Simulation summary

Calculations on the reaction Al(CH3)2Cl* → Al(CH3)2* + Cl* on Al/Sc-terminated Al3Sc(111) precovered with 2.5 Me-amd per nm² (2.03 nm² cell, Me-amd: N,N'-dimethylacetamidinate) with harmonic transition-state theory on rev-vdW-DF2 (remark: this method missed its lab check on clean surfaces' barriers; may be too fast, as any rise to the separated fragments isn't counted) yield a decadic logarithm of the forward rate coefficient in s⁻¹ at 200 °C of 9.3, a decadic logarithm of the forward rate coefficient in s⁻¹ at 300 °C of 9.8, a decadic logarithm of the forward rate coefficient in s⁻¹ at 400 °C of 10.2 and a log10 of the unblocked reaction probability per gas-surface encounter at 300 °C (no blocking by the layer) of 0.0.
Calculations on the reaction Ni(Me-amd)2* → Ni(CH3NC(CH3)NCH2)(Me-amd)* + H* on Al/Ni-terminated NiAl(110) precovered with 21.9 Ni per nm² (1.64 nm² cell, Me-amd: N,N'-dimethylacetamidinate) with harmonic transition-state theory on RPBE//rev-vdW-DF2 (remark: the surface itself rearranges; may include the slab's own magnetism; the program warned about an electronic state; may be too fast, as any rise to the separated fragments isn't counted) yield a decadic logarithm of the forward rate coefficient in s⁻¹ at 200 °C of 6.3, a decadic logarithm of the forward rate coefficient in s⁻¹ at 300 °C of 7.7 and a decadic logarithm of the forward rate coefficient in s⁻¹ at 400 °C of 8.6.
With harmonic transition-state theory on r²SCAN+rVV10//rev-vdW-DF2, we obtain for the reaction CH3CH2OH* → CH3CH2O* + H* on Ru(0001) precovered with 1.3 dmbd per nm² (1.59 nm² cell, dmbd: 2,3-dimethylbutadiene) (remark: the same calculation in rev-vdW-DF2 missed its lab check on clean surfaces' barriers) a decadic logarithm of the forward rate coefficient in s⁻¹ at 200 °C of 7.3, a decadic logarithm of the forward rate coefficient in s⁻¹ at 300 °C of 8.3, a decadic logarithm of the forward rate coefficient in s⁻¹ at 400 °C of 9.0 and a log10(k$_{rev}$/s⁻¹) at 300 °C, per site at unit coverages of 1.4.
With harmonic transition-state theory on r²SCAN+rVV10//rev-vdW-DF2, we obtain for the reaction Rh(acac)(cod)* + O* → Rh(cyclo[CH2CH2CHCHCH2CHCHCH])(acac)* + OH* on Rh(100) (acac: acetylacetonate, cod: 1,5-cyclooctadiene) (remark: the same calculation in rev-vdW-DF2 missed its lab check on barriers) a common logarithm of the rate constant of the forward reaction in s⁻¹ per site, at 200 °C and unit coverages of -1.7, a common logarithm of the rate constant of the forward reaction in s⁻¹ per site, at 300 °C and unit coverages of 0.8, a common logarithm of the rate constant of the forward reaction in s⁻¹ per site, at 400 °C and unit coverages of 2.6 and a log10(k$_{rev}$/s⁻¹) at 300 °C, per site at unit coverages of -2.2.
With harmonic transition-state theory on rev-vdW-DF2, we obtain for the reaction Si2H6* → 2 SiH3* on Ru/Si-terminated CsCl-type RuSi(110) precovered with 2.1 tmm per nm² (0.97 nm² cell, tmm: trimethylenemethane) (remark: this method missed its lab check on clean surfaces' barriers; an adsorbate has partly split; it may split as it lands) a decadic logarithm of the forward rate coefficient in s⁻¹ at 200 °C of 4.2, a decadic logarithm of the forward rate coefficient in s⁻¹ at 300 °C of 5.8 and a decadic logarithm of the forward rate coefficient in s⁻¹ at 400 °C of 7.0.
Calculations on the elementary step SiCl$_3$* → SiCl$_2$* + Cl* on the Si-terminated (210) surface of HfSi (cell with b < c < a) with harmonic transition-state theory on RPBE//rev-vdW-DF2 yield a decadic logarithm of the forward rate coefficient in s⁻¹ at 200 °C of 12.1, a decadic logarithm of the forward rate coefficient in s⁻¹ at 300 °C of 12.3, a decadic logarithm of the forward rate coefficient in s⁻¹ at 400 °C of 12.3 and a log10(k$_{rev}$/s⁻¹) at 300 °C, per site at unit coverages of 9.4.
With harmonic transition-state theory on optB88-vdW//rev-vdW-DF2, we obtain for the reaction MoCp(CO)2(NO)* → Mo(cyclo[CCHCHCHCH])(CO)2(NO)* + H* on Mo(321) precovered with 10.8 H per nm² (lateral cell area: 1.67 nm²) (remark: the same calculation in rev-vdW-DF2 missed its lab check on clean surfaces' barriers; an adsorbed state may be short-lived; may be too fast, as any rise to the separated fragments isn't counted) a decadic logarithm of the forward rate coefficient in s⁻¹ at 200 °C of -4.5, a decadic logarithm of the forward rate coefficient in s⁻¹ at 300 °C of -1.6 and a decadic logarithm of the forward rate coefficient in s⁻¹ at 400 °C of 0.5.
With harmonic transition-state theory on r²SCAN+rVV10//rev-vdW-DF2, we obtain for *RuCl4 + *AlCl2 → *AlCl3 + *RuCl3 on the mixed Al/Ru-terminated RuAl(110) surface (remark: the same calculation in rev-vdW-DF2 missed its lab check on barriers; the energy of spin polarization is rev-vdW-DF2's; close to its periodic image, so may depend on the cell's size; the saddle is only one stage's, and another may be higher; DFT didn't follow the whole path; the slab's lower magnetic state isn't used) a common logarithm of the rate constant of the forward reaction in s⁻¹ per site, at 200 °C and unit coverages of 4.4, a common logarithm of the rate constant of the forward reaction in s⁻¹ per site, at 300 °C and unit coverages of 6.0, a common logarithm of the rate constant of the forward reaction in s⁻¹ per site, at 400 °C and unit coverages of 7.1 and a log10(k$_{rev}$/s⁻¹) at 300 °C, per site at unit coverages of 7.7.
With harmonic transition-state theory on optB88-vdW//rev-vdW-DF2, we obtain for the reaction Si$_3$H$_8$* → SiH$_3$SiH$_2$* + SiH$_3$* on Si-terminated Mo$_3$Si(110) precovered with 3.0 CO per nm² (lateral cell area: 1.35 nm²) (remark: the same calculation in rev-vdW-DF2 missed its lab check on clean surfaces' barriers; it may split as it lands) a decadic logarithm of the forward rate coefficient in s⁻¹ at 200 °C of 8.1, a decadic logarithm of the forward rate coefficient in s⁻¹ at 300 °C of 9.0 and a decadic logarithm of the forward rate coefficient in s⁻¹ at 400 °C of 9.6.
With harmonic transition-state theory on rev-vdW-DF2, we obtain for the reaction Cu(hfac)(vtms)* → Cu(CF3C(O)CC(CF3)O)(vtms)* + H* on Al-terminated θ-CuAl2(001) precovered with 1.6 hfac per nm² (1.83 nm² cell, hfac: hexafluoroacetylacetonate, vtms: vinyltrimethylsilane, SiC5H12) (remark: this method missed its lab check on clean surfaces' barriers; the surface itself rearranges; the layer rearranges into a higher form than its reference, and a lower one may exist; may be too fast, as any rise to the separated fragments isn't counted) a decadic logarithm of the forward rate coefficient in s⁻¹ at 200 °C of -10.5, a decadic logarithm of the forward rate coefficient in s⁻¹ at 300 °C of -6.4, a decadic logarithm of the forward rate coefficient in s⁻¹ at 400 °C of -3.5 and a log10 of the unblocked reaction probability per gas-surface encounter at 300 °C (no blocking by the layer) of -5.1.
Calculations on the reaction HCO* → CH* + O* on Si/Ti-terminated Ti5Si3(0001) with harmonic transition-state theory on RPBE//rev-vdW-DF2 (remark: the program warned about an electronic state) yield a decadic logarithm of the forward rate coefficient in s⁻¹ at 200 °C of 9.1, a decadic logarithm of the forward rate coefficient in s⁻¹ at 300 °C of 9.9 and a decadic logarithm of the forward rate coefficient in s⁻¹ at 400 °C of 10.4.
With harmonic transition-state theory on RPBE//rev-vdW-DF2, we obtain for cyclo[CCCH$_2$CH$_2$CCH(O)CH$_2$CH$_2$]* + * → cyclo[CCCH$_2$CH$_2$CH(O)CCH$_2$CH]* + H* over Ir(100) a decadic logarithm of the forward rate coefficient in s⁻¹ at 200 °C of 6.4, a decadic logarithm of the forward rate coefficient in s⁻¹ at 300 °C of 7.6, a decadic logarithm of the forward rate coefficient in s⁻¹ at 400 °C of 8.5 and a log10(k$_{rev}$/s⁻¹) at 300 °C, per site at unit coverages of 5.1.
With harmonic transition-state theory on RPBE//rev-vdW-DF2, we obtain for RhCl(CO)$_2$* → RhCl(CO)* + CO* on H-precovered (11.9 nm⁻²) Al/Rh-terminated RhAl(110) (lateral cell area: 1.01 nm²) (remark: the saddle has no imaginary mode on a rigid slab; may be too fast, as any rise to the separated fragments isn't counted) a decadic logarithm of the forward rate coefficient in s⁻¹ at 200 °C of 3.7, a decadic logarithm of the forward rate coefficient in s⁻¹ at 300 °C of 5.4, a decadic logarithm of the forward rate coefficient in s⁻¹ at 400 °C of 6.5 and a log10 of the unblocked reaction probability per gas-surface encounter at 300 °C (no blocking by the layer) of 0.0.
Calculations on the bond-breaking step that turns adsorbed SiH$_3$CH$_2$CHCH$_2$ into adsorbed SiH$_2$CH$_2$CHCH$_2$ plus hydrogen adatom on Co/Si-terminated CoSi$_2$(110) with harmonic transition-state theory on r²SCAN+rVV10//rev-vdW-DF2 (remark: the same calculation in rev-vdW-DF2 missed its lab check on barriers; it probably has a faster way to split; the saddle is mainly another motion than the bond's breaking) yield a decadic logarithm of the forward rate coefficient in s⁻¹ at 200 °C of 6.7, a decadic logarithm of the forward rate coefficient in s⁻¹ at 300 °C of 7.7, a decadic logarithm of the forward rate coefficient in s⁻¹ at 400 °C of 8.4, a log10(k$_{rev}$/s⁻¹) at 300 °C, per site at unit coverages of -1.4 and a log10 γ at 300 °C, γ = reaction probability per gas-surface collision of 0.0.
Calculations on the reaction IrCl(CO)$_3$* → IrCl(CO)$_2$* + CO* on the Al/Ir termination of IrAl(110) precovered by CH$_3$ at 5.9 per nm² (lateral cell area: 1.02 nm²) with harmonic transition-state theory on r²SCAN+rVV10//rev-vdW-DF2 (remark: the same calculation in rev-vdW-DF2 missed its lab check on clean surfaces' barriers; may be too fast, as any rise to the separated fragments isn't counted) yield a decadic logarithm of the forward rate coefficient in s⁻¹ at 200 °C of 9.2, a decadic logarithm of the forward rate coefficient in s⁻¹ at 300 °C of 9.8, a decadic logarithm of the forward rate coefficient in s⁻¹ at 400 °C of 10.2 and a log10 of the unblocked reaction probability per gas-surface encounter at 300 °C (no blocking by the layer) of 0.0.
With harmonic transition-state theory on RPBE//rev-vdW-DF2, we obtain for the decomposition of adsorbed TiF$_4$ to adsorbed TiF$_3$ and adsorbed F on silicon-terminated C54 TiSi$_2$(111) with 10.3 preadsorbed chlorine atoms per square nanometer (lateral cell area: 1.36 nm²) (remark: the surface itself rearranges; the layer rearranges into a lower form than its reference; counts from the reactant's rearranged layer; the top may be too high, as its layer is in a higher form than the reactant's; may include a further rebuilding of the surface; a lower path, on which other bonds change too, may exist; only an estimate, as no saddle converged; may be too fast, as any rise to the separated fragments isn't counted; the reactant is unbound in this method, so this means little) a decadic logarithm of the forward rate coefficient in s⁻¹ at 200 °C of -27.2, a decadic logarithm of the forward rate coefficient in s⁻¹ at 300 °C of -20.5 and a decadic logarithm of the forward rate coefficient in s⁻¹ at 400 °C of -15.8.
With harmonic transition-state theory on RPBE//rev-vdW-DF2, we obtain for Al(CH$_3$)$_2$Cl* + ZrF$_4$* → Al(CH$_3$)$_2$ClF* + ZrF$_3$* on the Al-terminated (110) surface of D0₂₃ ZrAl$_3$ (remark: only an estimate, as no saddle converged; further bonds break past the saddle) a common logarithm of the rate constant of the forward reaction in s⁻¹ per site, at 200 °C and unit coverages of -0.1, a common logarithm of the rate constant of the forward reaction in s⁻¹ per site, at 300 °C and unit coverages of 2.3, a common logarithm of the rate constant of the forward reaction in s⁻¹ per site, at 400 °C and unit coverages of 3.9 and a log10(k$_{rev}$/s⁻¹) at 300 °C, per site at unit coverages of 2.5.
Calculations on SiCl$_4$* → SiCl$_3$* + Cl* on Ni/Si-terminated NiSi(111) with 6.9 preadsorbed CO per nm² (lateral cell area: 1.16 nm²) with harmonic transition-state theory on optB88-vdW//rev-vdW-DF2 (remark: the same calculation in rev-vdW-DF2 missed its lab check on clean surfaces' barriers; the surface itself rearranges; may be too fast, as any rise to the separated fragments isn't counted) yield a decadic logarithm of the forward rate coefficient in s⁻¹ at 200 °C of -6.4, a decadic logarithm of the forward rate coefficient in s⁻¹ at 300 °C of -3.2, a decadic logarithm of the forward rate coefficient in s⁻¹ at 400 °C of -0.9 and a log10 of the unblocked reaction probability per gas-surface encounter at 300 °C (no blocking by the layer) of -13.3.
Calculations on the decomposition of adsorbed Al(CH$_3$)$_2$Cl to adsorbed Al(CH$_3$)$_2$ and adsorbed Cl on aluminum-terminated Al$_3$Ta(110) with 17.2 preadsorbed aluminum atoms per square nanometer (lateral cell area: 1.4 nm²) with harmonic transition-state theory on r²SCAN+rVV10//rev-vdW-DF2 (remark: the same calculation in rev-vdW-DF2 missed its lab check on clean surfaces' barriers) yield a decadic logarithm of the forward rate coefficient in s⁻¹ at 200 °C of 9.9, a decadic logarithm of the forward rate coefficient in s⁻¹ at 300 °C of 10.3, a decadic logarithm of the forward rate coefficient in s⁻¹ at 400 °C of 10.5, a log10(k$_{rev}$/s⁻¹) at 300 °C, per site at unit coverages of 8.9 and a log10 γ at 300 °C, γ = reaction probability per gas-surface collision of -0.1.
Calculations on the reaction Sc(MeCp)2* → Sc(MeCp)* + (MeCp)* on Sc/Si-terminated ScSi(010) (axes c < a < b) with harmonic transition-state theory on r²SCAN+rVV10//rev-vdW-DF2 (remark: the same calculation in rev-vdW-DF2 missed its lab check on barriers; a much lower path may exist; DFT didn't follow the whole path) yield a decadic logarithm of the forward rate coefficient in s⁻¹ at 200 °C of -2.2, a decadic logarithm of the forward rate coefficient in s⁻¹ at 300 °C of 0.5, a decadic logarithm of the forward rate coefficient in s⁻¹ at 400 °C of 2.4 and a log10(k$_{rev}$/s⁻¹) at 300 °C, per site at unit coverages of 6.8.
Calculations on the reaction Si3H8* → SiH3SiH2* + SiH3* on Si-terminated NbSi2(10-12) precovered with 13.7 Si per nm² (1.53 nm² cell) with harmonic transition-state theory on RPBE//rev-vdW-DF2 (remark: the layer has a lower arrangement that the search missed; the reactant is unbound in this method, so this means little) yield a decadic logarithm of the forward rate coefficient in s⁻¹ at 200 °C of 0.6, a decadic logarithm of the forward rate coefficient in s⁻¹ at 300 °C of 2.5 and a decadic logarithm of the forward rate coefficient in s⁻¹ at 400 °C of 3.9.
With harmonic transition-state theory on optB88-vdW//rev-vdW-DF2, we obtain for the reaction HfHCpN* → HfHN* + (Cp)* on Hf/N-terminated HfN(100) (remark: the same calculation in rev-vdW-DF2 missed its lab check on barriers; DFT didn't follow the whole path) a decadic logarithm of the forward rate coefficient in s⁻¹ at 200 °C of -2.4, a decadic logarithm of the forward rate coefficient in s⁻¹ at 300 °C of 0.3, a decadic logarithm of the forward rate coefficient in s⁻¹ at 400 °C of 2.2 and a log10(k$_{rev}$/s⁻¹) at 300 °C, per site at unit coverages of 6.3.
With harmonic transition-state theory on RPBE//rev-vdW-DF2, we obtain for the reaction Pt(CH2CHCH2)2* → Pt(CH2CHCH2)(CH2CHCH)* + H* on Si-terminated PtSi(011) (axes b < a < c) precovered with 2.5 H per nm² (1.58 nm² cell) (remark: the barrier may be too low, as DFT didn't follow the whole path; may be too fast, as any rise to the separated fragments isn't counted) a decadic logarithm of the forward rate coefficient in s⁻¹ at 200 °C of 4.9, a decadic logarithm of the forward rate coefficient in s⁻¹ at 300 °C of 6.3, a decadic logarithm of the forward rate coefficient in s⁻¹ at 400 °C of 7.3 and a log10 of the unblocked reaction probability per gas-surface encounter at 300 °C (no blocking by the layer) of 0.0.
With harmonic transition-state theory on RPBE//rev-vdW-DF2, we obtain for the reaction Al(iPr-amd)* → Al* + iPr-amd* on Al-terminated Ni2Al3(10-11) (iPr-amd: N,N'-diisopropylacetamidinate) (remark: DFT didn't follow the whole path) a decadic logarithm of the forward rate coefficient in s⁻¹ at 200 °C of 6.8, a decadic logarithm of the forward rate coefficient in s⁻¹ at 300 °C of 8.1, a decadic logarithm of the forward rate coefficient in s⁻¹ at 400 °C of 8.9 and a log10(k$_{rev}$/s⁻¹) at 300 °C, per site at unit coverages of -2.6.
Calculations on the reaction TiI* → Ti* + I* on Al-terminated Al3Ti(110) precovered with 10.7 C per nm² (1.4 nm² cell) with harmonic transition-state theory on optB88-vdW//rev-vdW-DF2 (remark: the same calculation in rev-vdW-DF2 missed its lab check on clean surfaces' barriers; the surface itself rearranges; the layer has a lower arrangement that the search missed; may include a further rebuilding of the surface) yield a decadic logarithm of the forward rate coefficient in s⁻¹ at 200 °C of 9.6, a decadic logarithm of the forward rate coefficient in s⁻¹ at 300 °C of 10.1 and a decadic logarithm of the forward rate coefficient in s⁻¹ at 400 °C of 10.4.
With harmonic transition-state theory on rev-vdW-DF2, we obtain for hydrogen transfer to the surface (SiH$_3$Cl* → SiH$_2$Cl* + H*) on tetragonal WSi$_2$(112) with Si termination and an initial Si adatom density of 9.6 nm⁻² (lateral cell area: 1.24 nm²) (remark: this method missed its lab check on clean surfaces' barriers; the surface itself rearranges) a decadic logarithm of the forward rate coefficient in s⁻¹ at 200 °C of 8.3, a decadic logarithm of the forward rate coefficient in s⁻¹ at 300 °C of 8.9, a decadic logarithm of the forward rate coefficient in s⁻¹ at 400 °C of 9.4, a log10(k$_{rev}$/s⁻¹) at 300 °C, per site at unit coverages of 3.0 and a log10 γ at 300 °C, γ = reaction probability per gas-surface collision of -1.5.
Calculations on the reaction IrCl(CO)3* → Ir(CO)3* + Cl* on Si-terminated IrSi(011) (axes b < a < c) precovered with 7.6 CH3 per nm² (lateral cell area: 1.57 nm²) with harmonic transition-state theory on optB88-vdW//rev-vdW-DF2 (remark: the same calculation in rev-vdW-DF2 missed its lab check on clean surfaces' barriers; an adsorbed state may be short-lived; the saddle has no imaginary mode on a rigid slab; the surface itself rearranges; the layer rearranges into a higher form than its reference, and a lower one may exist; may be too fast, as any rise to the separated fragments isn't counted) yield a decadic logarithm of the forward rate coefficient in s⁻¹ at 200 °C of -5.9, a decadic logarithm of the forward rate coefficient in s⁻¹ at 300 °C of -3.4 and a decadic logarithm of the forward rate coefficient in s⁻¹ at 400 °C of -1.7.
Calculations on fluorine loss from adsorbed CH$_3$F (CH$_3$F* → CH$_3$* + F*) on the Mo/Si-terminated (110) slab of tetragonal MoSi$_2$ with harmonic transition-state theory on rev-vdW-DF2 (remark: this method missed its lab check on barriers) yield a decadic logarithm of the forward rate coefficient in s⁻¹ at 200 °C of 5.0, a decadic logarithm of the forward rate coefficient in s⁻¹ at 300 °C of 6.5, a decadic logarithm of the forward rate coefficient in s⁻¹ at 400 °C of 7.6, a log10(k$_{rev}$/s⁻¹) at 300 °C, per site at unit coverages of -4.7 and a log10 γ at 300 °C, γ = reaction probability per gas-surface collision of -5.2.
Calculations on the reaction Co(Me-amd)2* + O* → Co(Me-amd)* + CH3NC(CH3)(O)NCH3* on Co(0001) (Me-amd: N,N'-dimethylacetamidinate) with harmonic transition-state theory on RPBE//rev-vdW-DF2 (remark: the saddle has no imaginary mode on a rigid slab; the barrier may be too low, as DFT didn't follow the whole path; DFT didn't follow the whole path) yield a common logarithm of the rate constant of the forward reaction in s⁻¹ per site, at 200 °C and unit coverages of -8.6, a common logarithm of the rate constant of the forward reaction in s⁻¹ per site, at 300 °C and unit coverages of -4.7, a common logarithm of the rate constant of the forward reaction in s⁻¹ per site, at 400 °C and unit coverages of -1.9 and a log10(k$_{rev}$/s⁻¹) at 300 °C, per site at unit coverages of 2.4.
Calculations on detachment of the cod ligand from Pt(CH$_3$)(cod)* on Pt(111), with cod staying adsorbed (cod: 1,5-cyclooctadiene) with harmonic transition-state theory on optB88-vdW//rev-vdW-DF2 (remark: the same calculation in rev-vdW-DF2 missed its lab check on barriers) yield a decadic logarithm of the forward rate coefficient in s⁻¹ at 200 °C of 6.6, a decadic logarithm of the forward rate coefficient in s⁻¹ at 300 °C of 7.9, a decadic logarithm of the forward rate coefficient in s⁻¹ at 400 °C of 8.7 and a log10(k$_{rev}$/s⁻¹) at 300 °C, per site at unit coverages of 8.1.
Calculations on the reaction Zr(CH3O)(MeCp)2* → Zr(CH3O)(MeCp)* + (MeCp)* on Si-terminated ZrSi2(021) (axes c < a < b) with harmonic transition-state theory on rev-vdW-DF2 (remark: this method missed its lab check on barriers; a much lower path may exist) yield a decadic logarithm of the forward rate coefficient in s⁻¹ at 200 °C of 1.7, a decadic logarithm of the forward rate coefficient in s⁻¹ at 300 °C of 3.7, a decadic logarithm of the forward rate coefficient in s⁻¹ at 400 °C of 5.1 and a log10(k$_{rev}$/s⁻¹) at 300 °C, per site at unit coverages of -2.6.
Calculations on the splitting of adsorbed Ta(CH$_3$O)$_2$(NH$_3$) into adsorbed Ta(CH$_3$O)$_2$(NH$_2$) and one hydrogen adatom on the nitrogen-terminated (10$\bar{1}$1) plane of epsilon-phase TaN with harmonic transition-state theory on optB88-vdW//rev-vdW-DF2 (remark: the same calculation in rev-vdW-DF2 missed its lab check on barriers) yield a decadic logarithm of the forward rate coefficient in s⁻¹ at 200 °C of 6.8, a decadic logarithm of the forward rate coefficient in s⁻¹ at 300 °C of 7.8, a decadic logarithm of the forward rate coefficient in s⁻¹ at 400 °C of 8.5 and a log10(k$_{rev}$/s⁻¹) at 300 °C, per site at unit coverages of -4.6.